First-principles data

At the DFT-r2SCAN level, a molybdenum substitutional on aluminum (Mo_Al) in Al7BN8 (Cm, No. 8) (alloy with ordered site occupancy, 4b crystallographic site with 4 adjacent nitrogen atoms, 1.90 Å away on average) shows a net atomic charge of Mo from Bader analysis, defect charge state +3 of 2.31 e, a net atomic charge of Mo from Bader analysis, defect charge state +2 of 2.07 e, a net atomic charge of Mo from Bader analysis, defect charge state +1 of 1.81 e and a net atomic charge of Mo from Bader analysis, defect charge state -2 of 0.62 e.
According to r2SCAN-D4//ωB97X-D3(BJ), the gas-phase dissociative ionization e⁻ + TaF4(SMe) → TaF3(SMe)⁺ + F + 2 e⁻ (remark: not checked against measurements) has an Eth (thermochemical, 0 K) of 12.91 eV.
According to DFT-r2SCAN, a silicon vacancy (V_Si) in PdSi (Pnma, No. 62) (remark: this method missed its lab check on diffusion in compounds) has an E_f,eff (300 °C, stoichiometric composition) of 0.81 eV.
At the transition-state theory on r2SCAN+rVV10 level, the reaction Si-O + H2 → Si-H + H-O of one molecule with one Si-O bond in porous organosilicate glass (SiCOH) with two methyl groups to three Si (modelled as Si27C18O45H54) (at one 1.62 Å bond picked for a low transition state, with the attacked Si bonded to 3 O and 1 C, and the leaving O to 2 Si at an angle of 136° to the bond) (remark: not checked against measurements; the glass is a bond-switching model; no tunnelling or back reaction) shows a log10 of the attempt frequency in s⁻¹ at 25 °C, including the zero-point energy factor of 9.4, a base-10 logarithm of the unimolecular rate constant in s⁻¹ for reaction of the pre-reactive complex at 400 °C of -10.1, a reaction rate per bond at 400 °C in equilibrium with a gas reservoir at 1 bar (log10 of the value in s⁻¹) of -12.6, a log10 of the attempt frequency in s⁻¹ at 400 °C, including the zero-point energy factor of 9.4, a base-10 logarithm of the unimolecular rate constant in s⁻¹ for reaction of the pre-reactive complex at 900 °C of -1.9 and a reaction rate per bond at 900 °C in equilibrium with a gas reservoir at 1 bar (log10 of the value in s⁻¹) of -4.4.
According to DFT-r2SCAN, the Ia-3 phase of In2O3 with fluorine incorporated at 2.08% of its oxygen sites (9.5×10²⁰ dopants per cm³) (neutral dopants arranged periodically, cell fixed to the undoped r2SCAN cell) (remark: not checked against measurements) has an average relative change in lattice parameter for an unconstrained cell of 0.221 %, a linear lattice strain per unit dopant concentration of 2.31 Å3 and a computed bandgap shift caused solely by the dopants' lattice strain of -0.038 eV.
According to B2GP-PLYP-D3(BJ)//ωB97X-D3(BJ), the gas-phase dissociative electron attachment e⁻ + Ir(hfac)(cod) → Ir(hfac)⁻ + cod (cod: 1,5-cyclooctadiene, hfac: hexafluoroacetylacetonato) (remark: not checked against measurements) has an Eth (thermochemical, 0 K) of 4.04 eV.
According to r2SCAN on r2SCAN+rVV10 geometries, an I atom (bonded to 3 Ru of the surface) of reacted SiI4 (split into I3Si (on Ru) and I (on Ru)) on Ru(0001) with 1 ML of H in fcc sites (coverage = 0.99/nm2) (remark: other products may be lower) has a ground-state Bader charge of I of -0.07 e, a final-state Bader charge of I, including the core-hole charge of 0.12 e and an adsorbate's uptake of Bader electrons in response to core ionisation (overstates the charge transfer) of 0.86.
According to HSE06 on r2SCAN geometries, an O atom (bonded to 1 In, 1 Ga and 2 Zn at 1.95 to 2.13 Å) in amorphous mixed oxide of indium, gallium and zinc in the atomic proportions 3:1:1 (quenched sample no. 2, free of defects) (remark: such values missed their lab check; a learned potential made the glass) has a nuclear quadrupole coupling constant C_Q of ¹⁷O of 3.39 MHz.
According to RPBE on r2SCAN geometries, an Rh atom occupying an Ta site in amorphous Ni50Ta50 (mean of the per-site values) (remark: not checked against measurements; a learned potential made the glass; only 2 sites gave a value) has a substitutional formation energy referenced to bulk Rh and bulk Ta of -0.85 eV.
At the LAK on r2SCAN geometries level, a Zn atom (bonded to 5 O at 1.91 to 2.50 Å) in amorphous In-Zn oxide (In:Zn = 1:1) (defect-free, quenched sample 4) (remark: such values missed their lab check; a learned potential made the glass) shows a nuclear quadrupole coupling constant C_Q of ⁶⁷Zn of -25.0 MHz.
According to PBEsol ΔSCF on r2SCAN+rVV10 geometries, a C atom (in a molecule with no bond to the surface; bonded to 2 H, C and Ga; one of 3 alike) of intact adsorbed GaEt3 on amorphous SiO2 with 4.1 Si-CH3 per nm² (coverage 0.69 per nm²) (remark: its lab check passed, but had no case like this; one small patch, and a learned potential made the glass) has a C 1s BE (vs. E_vac of the adsorbate-free surface, one-point calibration to experiment) of 288.21 eV.
According to DFT-PBEsol, CsHgBr3 (Pm-3m) (r2SCAN structure) (remark: without dispersion, so weakly bound layers or chains may lie too far apart) has a product of bulk resistivity and electron mean free path, ρ₀λ, for constant mean free path of 85.9 ×10⁻¹⁶ Ω m².
At the B3LYP-D4/C-PCM level, the third transition state in the aqueous cleavage of the Si-Si bond of Si(OSiH3)(SiH3)2-SiH3 (a cluster model of silicon under its native oxide) by OH⁻ (3 further explicit waters, etchant at 1 mol/L, associative path; at this point: H transfer) shows a r(Si–Si_leaving) of 3.939 Å and an abs(ν_imag) of 781 1/cm.
At the PBEsol on r2SCAN+rVV10 geometries level, a freestanding Hf0.5Zr0.5O2 membrane with (001) faces and 4 cation layers, derived from the polar oIII polymorph (Pca2_1) (polar along c, alternating Hf/Zr cation planes, 26 Å² surface cell with 2 O per face exchanged for 2 F each, faces named after the polarization direction as cut) (remark: not checked against measurements; the film left that phase as it relaxed, and what it became depends on the search; rough, as the bare film leaves this phase) shows a formation energy of the F-substituted slab from the clean slab and HF with loss of H2O, per O replaced by 2 F (negative if favourable) of -2.331 eV.
According to DFT-r2SCAN, an O atom (bonded to 3 In; 3.98 Å from the defect) at an O vacancy holding two H (charge +2; as one H on metal and a hydroxyl; the missing O was bonded to 2 In and 1 Ga; nearest metals Ga at 1.8 Å, In at 2.3 Å, In at 2.4 Å, Ga at 3.2 Å and In at 3.4 Å) in low-density amorphous InGaZnO4 (5.24 g/cm³) (remark: not checked against measurements; a learned potential made the glass; without the cell's charged background, about 0.2 eV higher per unit of positive charge; with the core hole its sign may differ) has an initial-state O 1s core-level binding energy shift relative to the O average in the defect-free film of 0.17 eV and an initial-state contribution to the O 1s binding energy shift, referenced to the same atom with no defect present of 0.04 eV.
According to RPBE//r2SCAN+rVV10, the reaction SiH3* → SiH* + H2(g) (elimination from an adsorbed fragment; the group's H leaves with one of its own H atoms) at two bonded surface atoms (Si-SiH3 and Si-H) on H/Si(110) surface, H-covered everywhere but the reaction site (slab model with a 1.25 nm² lateral cell) (remark: not checked against measurements) has a ΔE to the non-interacting products (reaction energy) of 1.84 eV, an energy change of reaction up to the adsorbed products of 1.88 eV and an E_des (product) of -0.04 eV.